Computed values

low-k OSG Si-C scission by F⁻(aq) with NH4⁺(aq) (cluster model Si(OSiH3)3-CH3), with 3 extra waters treated explicitly, 1 mol L⁻¹ preassembled etchant, direct pathway involving no adduct by LC-ωPBE-D3(BJ)/SMD//B3LYP-D4 (remark: this method missed its lab check) -> ΔG of the reactant complex vs. separated reactants (25 °C) 35.2 kJ/mol, Gibbs energy of the transition state relative to the separated reactants (Si-F forms, Si-C breaks and H transfer, 25 °C) 187.5 kJ/mol, relative Gibbs energy of the post-reaction complex (25 °C, separated reactants as zero) -53.2 kJ/mol
otherwise H-saturated Si(110), reaction GeCl2(g) → GeCl2* (addition to dangling bonds; the Ge atom bridges the two sites) at two bonded surface atoms (bare Ge and bare Ge), 1.25 nm² simulation cell by transition-state theory on r2SCAN+rVV10 (remark: this method missed its lab check on barriers; a barrierless path may exist) -> log10 of the gas-surface reaction rate in s⁻¹ per free site at a reactant gas pressure of 1 Torr and 800 °C 4.2, log10 of the gas-surface reaction rate in s⁻¹ per free site at a reactant gas pressure of 1 Torr and 1000 °C 3.8, log10 k (s⁻¹) for barrier crossing from the adsorbed state, 400 °C 10.9, log10 k (s⁻¹) for barrier crossing from the adsorbed state, 600 °C 11.2, log10 k (s⁻¹) for barrier crossing from the adsorbed state, 800 °C 11.4, log10 k (s⁻¹) for barrier crossing from the adsorbed state, 1000 °C 11.6
Hf–O bond cleavage by F⁻ in the hafnium silicate cluster model Hf(OH)3-OSi(OH)3 in aqueous solution, pathway with the entering group first bound to the metal, at 1 M etchant with 3 more explicit waters by r2SCAN-D4/SMD//B3LYP-D4 (remark: this method missed its lab check; includes the metal's uptake of water; the metal may hold too few waters; forms with a further bridge, which can be much lower, were left out) -> ΔG of the reactant complex vs. separated reactants (25 °C) -30.4 kJ/mol, ΔG‡(TS1) vs. separated reactants (Hf–F formation, 25 °C) -9.7 kJ/mol, Gibbs energy change at 25 °C from the separated reactants to the first intermediate (bond uncleaved, metal bearing a new group other than water) -76.9 kJ/mol, G_rel of the 2nd TS (2 H transfers, T = 25 °C, zero at isolated reactants) -51.7 kJ/mol, ΔG(separated reactants → Int2) at 25 °C, with the bond still intact and a new ligand other than water on the metal -52.1 kJ/mol, Gibbs free energy change from the isolated reactants to transition state 3 (hafnium–oxygen bond scission) at 25 °C -30.2 kJ/mol
Si(111):H with one H per top Si, etch step (*Si)SiH3 + HCl(g) → *SiH + SiH3Cl(g) (HCl breaking the last Si-Si back bond), in-plane supercell area: 1.15 nm2 by transition-state theory on ωB97M-V//r2SCAN+rVV10 (remark: r2SCAN+rVV10 missed its lab check on barriers) -> log10 of the rate of passing over the activation barrier in s⁻¹ per available site, gas reactant at 1 Torr, 25 °C -21.4, log10 of the rate of passing over the activation barrier in s⁻¹ per available site, gas reactant at 1 Torr, 250 °C -11.2, log10 of the rate of passing over the activation barrier in s⁻¹ per available site, gas reactant at 1 Torr, 600 °C -5.7, log10 k (k in s⁻¹) at 25 °C, starting from the adsorbed state -14.4
a-InGaZnO (In:Ga:Zn = 5:1:6), In atom (neighbours O at 2.09, 2.13, 2.19, 2.29, 2.45 and 2.54 Å; nearest metal Zn at 2.98 Å; 5.24 Å from the defect) at an O vacancy (charge +1; the missing O was bonded to 1 In and 3 Zn; nearest metals In at 2.0 Å, Zn at 2.4 Å, Zn at 2.5 Å, Zn at 2.7 Å and Zn at 3.7 Å) by LAK on r2SCAN geometries (remark: not checked against measurements; a learned potential made the glass; the isotropic part lacks core polarization; this form is never the stable one in HSE06) -> Fermi contact term for ¹¹⁵In 35.3 MHz, smallest-magnitude principal value of the ¹¹⁵In hyperfine tensor 33.5 MHz, ¹¹⁵In hyperfine coupling tensor principal component (intermediate in magnitude) 33.6 MHz, principal value of A(¹¹⁵In) with the largest magnitude 38.9 MHz
decomposition of chemisorbed or physisorbed AlHI to surface-bound AlI and H on Al/Ni-terminated NiAl(110) by harmonic transition-state theory on optB88-vdW//rev-vdW-DF2 (remark: the same calculation in rev-vdW-DF2 missed its lab check on barriers) -> base-10 logarithm of the forward reaction rate constant in s⁻¹ at 200 °C 12.5, base-10 logarithm of the forward reaction rate constant in s⁻¹ at 300 °C 12.7, base-10 logarithm of the forward reaction rate constant in s⁻¹ at 400 °C 12.8, log10 k_b (s⁻¹ per site, unit coverages) at 300 °C 11.4
amorphous InGaZnO4, O atom (bonded to 3 In and 1 Zn; 2.52 Å from the defect) at interstitial H (charge -1; as H on metal; nearest metals In at 1.8 Å, In at 2.0 Å, Ga at 2.7 Å, Zn at 2.7 Å and Zn at 3.0 Å) by r2SCAN meta-GGA (remark: not checked against measurements; a learned potential made the glass; usually not the lowest form at this charge; includes a lasting rearrangement of the glass; without the cell's charged background, about 0.2 eV higher per unit of positive charge; with the core hole its sign may differ) -> initial-state contribution to the O 1s binding energy shift from the average over O atoms in the defect-free film -0.04 eV, O 1s binding energy shift without final-state effects, relative to the same atom in the absence of the defect -0.01 eV
Ge [Fd-3m], Tl_Ge at the (111) CTB, q = -1 by r2SCAN (VASP) -> Bader charge on Tl at the site closest to the fault plane 0.0 e, distance from Tl on the site closest to the fault plane to its nearest Ge neighbor 2.588 Å, distance of the Tl atom from its nominal position when occupying the site nearest the fault plane 0.02 Å, QTAIM charge of Tl at a site remote from the fault 0.0 e, distance from Tl to its nearest Ge neighbor in the bulk-like region far from the fault 2.583 Å, off-center displacement of Tl far from the fault 0.00 Å
B3-type GaN with Sc at 12.5% cation-site occupancy, stress-free, Ga42Sc6N48 SQS supercell, one configuration by r2SCAN+rVV10 -> a lattice parameter 4.536 Å
L12 HfIr3 by r2SCAN meta-GGA (remark: not checked against measurements) -> Hf-s fraction of the projected DOS at the Fermi energy 5 %, Hf p contribution to the projected density of states at the Fermi level 1 %, percentage Hf d character of the projected density of states at the Fermi level 10 %, Ir-s fraction of the projected DOS at the Fermi energy 3 %, Ir p contribution to the projected density of states at the Fermi level 5 %, percentage Ir d character of the projected density of states at the Fermi level 77 %
TiN [Fm-3m], free-standing 2.33 nm thick (100) film, 11 atomic layers, 300 K, current along [001] by PBEsol on rescaled r2SCAN geometries (remark: not checked against measurements) -> width-normalised ballistic conductance for a chemical potential shift of -0.2 eV 31.6 G₀/nm, width-normalised ballistic conductance for a chemical potential shift of -0.1 eV 32.5 G₀/nm, width-normalised ballistic conductance for a chemical potential shift of +0.1 eV 33.9 G₀/nm, width-normalised ballistic conductance for a chemical potential shift of +0.2 eV 34.6 G₀/nm
an O vacancy near the interface of amorphous HfO2 on amorphous InGa3Zn2O8, 4.0 Å into the amorphous InGa3Zn2O8 from interface 2, at a site bonded to 1 Ga + 3 In by TASK (remark: one site in one model; shallow levels aren't counted; includes a wider rearrangement of the stack; a lower structure may be missing) -> equilibrium charge state for E_F = E_VBM of a-InGa3Zn2O8 2 e, stable charge state with the Fermi level at the conduction band minimum of a-InGa3Zn2O8 0.00 e
reaction CHC* → CH* + C* on Ni/Si-terminated NiSi(010) (axes b < a < c) by optB88-vdW//rev-vdW-DF2 (remark: not checked against measurements) -> ΔE_rxn (species adsorbed separately) -0.18 eV
SiHCl3 on the Si-terminated (10-12) surface of NbSi2 by r2SCAN+rVV10//rev-vdW-DF2 (remark: the same calculation in rev-vdW-DF2 missed its lab check; some starts fell apart, so it may be short-lived) -> binding energy to the surface (negative if bound) -0.40 eV, formation energy referenced to gas-phase HCl, SiH4 and H2 -2.94 eV
thermal ALD of Rh on Rh(111) using (EtCp)Rh(CO)2 followed by (CH3)2NNH2, doses: 10 Pa for 2 s then 100 Pa for 10 s, with 5 s purges by a mean-field microkinetic model on r2SCAN+rVV10//rev-vdW-DF2 (worse than guessing on published processes) (remark: this model missed its lab check; the model has no sink for the precursor's carbon, so any that stays limits growth; the slab's lower magnetic state isn't used; no growth of Rh, with solid C favoured; that may be false, as this functional puts deposition too far uphill) -> net growth per cycle (GPC) of Rh at 200 °C 0.00 atoms/nm², net growth per cycle (GPC) of Rh at 300 °C 0.00 atoms/nm², net growth per cycle (GPC) of Rh at 400 °C 0.00 atoms/nm²
reaction Ru(C2H5)Cp(CO)2* → Ru(C2H4)Cp(CO)2* + H* on Ru(0001) precovered with 3.1 C2H5 per nm², periodic surface cell of 1.59 square nanometres by harmonic transition-state theory on optB88-vdW//rev-vdW-DF2 (remark: the same calculation in rev-vdW-DF2 missed its lab check on clean surfaces' barriers; the barrier may be too high, as the path starts above the reactants' lowest state; may be too fast, as any rise to the separated fragments isn't counted) -> base-10 logarithm of the forward reaction rate constant in s⁻¹ at 200 °C 3.4, base-10 logarithm of the forward reaction rate constant in s⁻¹ at 300 °C 5.1, base-10 logarithm of the forward reaction rate constant in s⁻¹ at 400 °C 6.3, common logarithm of the reaction probability per surface collision from the gas phase at 300 °C, layer blocking not included 0.0
hydroxylated m-HfO2(001) (7.6 bridging OH nm⁻²), reaction O-H* + AlMe2Cl → O-AlMeCl* + CH4 (first ligand exchange), 1.06 nm² simulation cell by HSE06-D3(BJ)//r2SCAN+rVV10 (remark: not checked against measurements) -> reactant adsorption energy (negative if bound) -2.40 eV, reaction energy from separated reactants to separated products -3.96 eV, energy of reaction from isolated reactants to adsorbed products, before any product desorbs -4.24 eV, energy required to desorb the gaseous product 0.28 eV
bare Ta(110), ordered monolayer of the carboxylic acid C9H18O2 (R-COOH → RCOO* + ½ H2, R = octyl) by optB88-vdW on rev-vdW-DF2 geometries (remark: not checked against measurements; a small difference, which magnifies errors; at one density or more, a carboxylate has bent over, and binds through its carbon too) -> reaction energy ΔE_r per molecule inserted into the monolayer (from 3.72 to 4.35 molecules/nm², negative if downhill) -3.4 eV, reaction energy ΔE_r per molecule inserted into the monolayer (from 4.35 to 5.21 molecules/nm², negative if downhill) -1.7 eV
shorted metal-ferroelectric-metal structure of Pca2_1 Hf0.5Zr0.5O2(001) with V(110) as top and bottom electrodes, 8 cation planes thick, ordered alloy, bcc V strained to fit the film, abrupt single-domain model, polarization counted from cubic fluorite, at the interface that the polarization points toward by r2SCAN+rVV10 (remark: not checked against measurements; the film reconstructed here) -> areal density of contacts between hafnium in the film and vanadium in the electrode 15.1 per nm², min. contact length (film Hf to electrode V) 2.72 Å, ⟨d⟩ of Hf(film)–V(electrode) contacts 3.23 Å
an antiparallel bilayer of MoSe2 on WSe2 in AbA BaB stacking, sites lettered from the bottom, anions in capitals, strained to a common lattice, doped by two symmetric gates, carriers at 300 K, atoms held fixed, steps are vacuum above minus below, each extrapolated to the plane midway between the outermost atoms by r2SCAN+rVV10 (remark: this method missed its lab check) -> electrostatic potential difference across the stack at an electron concentration of 3×10¹³ cm⁻² -189.4 mV
diffusion of the interstitial C along the Σ3 (111)[1-10] symmetric tilt grain boundary in CsCl-type RhAl by r2SCAN meta-GGA (remark: not checked against measurements) -> barrier height for diffusive migration along [1-10] 0.90 eV, barrier height for diffusive migration along [11-2] 0.90 eV, excess migration barrier over bulk for the easiest direction 0.33 eV, migration barrier in the easiest direction minus the bulk's, plus the segregation energy -1.82 eV
gas-phase dissociative ionization e⁻ + CuCp → Cu + Cp⁺ + 2 e⁻ by r2SCAN-D4//ωB97X-D3(BJ) (remark: not checked against measurements) -> reaction threshold energy from thermochemistry at 0 K 10.41 eV
wurtzite-type Zn0.67Mg0.33O(0001) capacitor with N-terminated TiN(111) electrodes at zero bias, single-domain ordered alloy film of 8 cation planes, less abundant cation in zigzag chains, atomically sharp contacts to rock-salt TiN strained to the film, first plane at the interface P points away from by r2SCAN+rVV10 (remark: not checked against measurements; the electrode is strained by up to 6.1%; an electrode reconstructed) -> polar cation–anion offset (out of plane, cation plane no. 7) 0.62 Å, polar cation–anion offset (out of plane, cation plane no. 8) 0.67 Å
wurtzite GaN [P63mc], interstitial W, net spin 1 μB at charge +1 and 0 μB at charge 0 by DD-r2SCAN (remark: the same atoms are lower as another defect; such barriers missed their lab check, and real ones can be far lower) -> classical electron trapping barrier from configuration-coordinate potential energy curves, defect charge +1 before capture 0.00 eV, ΔE_b for e⁻ capture (Marcus), initial charge state +1 0.01 eV
baddeleyite (ZrO2), O_i center, charge -1, spin 1/2, about C1 symmetry, nucleus: Zr with 8 O at 2.06 to 2.37 Å, 2.36 Å from the atom with the most spin by HSE06 hybrid DFT (remark: this charge is never the stable one; the isotropic part lacks core polarization) -> ⁹¹Zr anisotropic hyperfine coupling constant b (A∥ = a + 2b) -0.44 MHz
the aqueous equilibrium [Ba(H2O)9]²⁺ + H3SiO4⁻ ⇌ [Ba(H3SiO4)(H2O)7]⁺ + 2 H2O, ligand, in any protonation state: silicate by LC-ωPBE-D3(BJ)/SMD//B3LYP-D4 with no outer waters (remark: the same calculation in ωB97M-V/SMD missed its lab check; the method's mean absolute error on like measurements is 8.8 log units) -> binding constant expressed as log10 K at 25 °C 5.0
reaction ZrH2(g) → ZrH(g) + H(g) by r2SCAN-D4//ωB97X-D3(BJ) (remark: not checked against measurements; a ground state's spin is unsure) -> dissociation energy at 0 K 2.87 eV
surface reaction Al(C2H5)(ads) + H(ads) → Al(ads) + C2H6(ads) on Al-terminated Al3Ti(110) by r2SCAN+rVV10//rev-vdW-DF2 (remark: this method puts whole depositions too far uphill) -> ΔE_rxn (species adsorbed separately) 0.02 eV
CH3C(CH2)NCCH2 on the Si-terminated (111) surface of NiSi2 by r2SCAN+rVV10//rev-vdW-DF2 (remark: the same calculation in rev-vdW-DF2 missed its lab check on binding energies) -> Gibbs free energy change on adsorption (harmonic) at 200 °C and 10 Pa -1.22 eV, Gibbs free energy change on adsorption (harmonic) at 300 °C and 10 Pa -0.90 eV, Gibbs free energy change on adsorption (harmonic) at 400 °C and 10 Pa -0.59 eV
a-InZnO (In:Zn = 1:3), In atom (bonded to 5 O; 2.99 Å from the defect) at an O vacancy holding one H (charge -1; as H on metal; the missing O was bonded to 3 In and 1 Zn; nearest metals In at 1.7 Å, Zn at 2.0 Å, Zn at 2.2 Å, Zn at 2.7 Å and Zn at 3.0 Å) by LAK on r2SCAN geometries (remark: such values missed their lab check, which had only other elements; a learned potential made the glass; it may ionize in a larger cell; metals trap two of the electrons, and in HSE06 such forms are almost never as stable as charge +1) -> C_Q(¹¹⁵In) 173 MHz
gas-phase dissociative attachment (e + CH2ClCH2Cl → Cl + CH2ClCH2⁻, anion made up of weakly associated fragments), parent molecule: 1,2-dichloroethane by ωB97M-V//ωB97X-D3(BJ) (remark: not checked against measurements) -> reaction threshold energy from thermochemistry at 0 K 0.62 eV
gaseous ZnEt(NHMe)⁺, doublet, cation of: ethyl(methylamido)zinc by ωB97X-D3(BJ) -> zero-point vibrational energy 3.198 eV